HfTa2C3 (space group I4/mmm) / PBEsol / density of states within about 0.2 eV of the Fermi level: 0.286 states/eV per atom
NiSiV (space group No. 216) / PBE / density of states within about 0.2 eV of the Fermi level: 1.327 states/eV per atom / mean Fermi velocity: 1.348 10⁵ m/s / spin polarisation near the Fermi level: 83.11 % / shear modulus (Hill average): 72.50 GPa / Young's modulus (Hill average): 190.1 GPa / elastic constant C11: 242.3 GPa
FeNi<sub>2</sub>(100) slab (space group No. 139), 3.8 Å film / PBE (remark: doubtful) / density of states within about 0.2 eV of the Fermi level: 1.165 states/eV per atom
AuCu3-type ScIn3 (space group Pm-3m), (111) surface, 7.7 Å film / PBEsol (remark: doubtful) / density of states within about 0.2 eV of the Fermi level: 0.675 states/eV per atom
hcp Ru (space group P63/mmc), (10-10) surface, 14.0 Å film / PBEsol / density of states within about 0.2 eV of the Fermi level: 1.220 states/eV per atom
NiAs-type STi / revPBE / density of states within about 0.2 eV of the Fermi level: 0.615 states/eV per atom
AsBaY(100) slab (space group No. 139), 4.5 Å film / PBE / density of states within about 0.2 eV of the Fermi level: 1.832 states/eV per atom
S<sub>2</sub>V(100) slab (space group No. 136), 11.3 Å film / PBE / density of states within about 0.2 eV of the Fermi level: 0.805 states/eV per atom
MoNbW (space group No. 42) / PBE / density of states within about 0.2 eV of the Fermi level: 0.473 states/eV per atom / mean Fermi velocity: 8.253 10⁵ m/s
MoReS<sub>4</sub> (space group No. 6), two-dimensional (2D) nanosheet, 1 layer / r2SCAN+rVV10 / density of states within about 0.2 eV of the Fermi level: 0.482 states/eV per atom
rhombohedral Bi (space group R-3m) / PBE+D3(BJ) (remark: doubtful) / density of states within about 0.2 eV of the Fermi level: 0.041 states/eV per atom
Zr2Ag, (001) film, about 12 Å thick / PBEsol / density of states within about 0.2 eV of the Fermi level: 1.359 states/eV per atom
NbSbF (space group R3m) / PBEsol / density of states within about 0.2 eV of the Fermi level: 0.433 states/eV per atom / mean Fermi velocity: 4.943 10⁵ m/s
AlGaIrRu (space group No. 99) / MS2 / density of states within about 0.2 eV of the Fermi level: 0.351 states/eV per atom / mean Fermi velocity: 6.191 10⁵ m/s
L10 CoPt (space group P4/mmm), (110) surface, 5.6 Å film / PBE / density of states within about 0.2 eV of the Fermi level: 1.620 states/eV per atom / spin polarisation near the Fermi level: -70.86 % / largest spin moment on one atom: 2.042 μB
ordered Nb<sub>0.5</sub>Ta<sub>0.5</sub>C(110) slab (space group No. 123), 6.7 Å film / PBE / density of states within about 0.2 eV of the Fermi level: 0.411 states/eV per atom
C<sub>3</sub>Ta<sub>2</sub>Zr (space group No. 71) / LDA / density of states within about 0.2 eV of the Fermi level: 0.294 states/eV per atom
ThN, (001) film, about 13 Å thick, with La for the outermost Th / PBEsol / density of states within about 0.2 eV of the Fermi level: 0.319 states/eV per atom
Hf<sub>3</sub>N<sub>4</sub>Nb(100) slab (space group No. 12), 5.2 Å film / r²SCAN / density of states within about 0.2 eV of the Fermi level: 0.714 states/eV per atom
CoCuNi(010) slab (space group No. 44), 9.0 Å film / PBE / density of states within about 0.2 eV of the Fermi level: 1.220 states/eV per atom / spin polarisation near the Fermi level: -75.96 % / largest spin moment on one atom: 1.936 μB
L12-ordered AgAu<sub>3</sub> / r²SCAN / density of states within about 0.2 eV of the Fermi level: 0.260 states/eV per atom / mean Fermi velocity: 10.70 10⁵ m/s
ordered Si<sub>1.5</sub>Ge<sub>0.5</sub>C(100) slab (space group No. 119), 8.1 Å film / PBEsol / density of states within about 0.2 eV of the Fermi level: 0.183 states/eV per atom
SnCuO2 (space group P4mm) / PBEsol+D3(BJ) / density of states within about 0.2 eV of the Fermi level: 0.432 states/eV per atom / mean Fermi velocity: 3.196 10⁵ m/s
L10 FeNi(110) slab, 8.7 Å film / PBEsol / density of states within about 0.2 eV of the Fermi level: 0.870 states/eV per atom / spin polarisation near the Fermi level: -60.31 % / largest spin moment on one atom: 2.887 μB